{"compound": "gas-phase reaction Si(SiH3)F3 → SiF3 + SiH3", "method": "PBE0-D3(BJ)", "Si-Si distance to the leaving ligand in the reactant [Å]": 2.328, "total Wiberg-Mayer bond index to the leaving ligand": 0.92, "inverse compliance constant of the breaking bond [N/m]": 181, "q_Bader(leaving ligand) in the reactant [e]": 0.52, "De (frozen fragment geometries) [kJ mol⁻¹]": 344}